compound	symmetry	functional	mean atomic volume [Å³ per atom]
Y$_3$ZnAl$_3$	C2/m, No. 12	DFT (r2SCAN)	23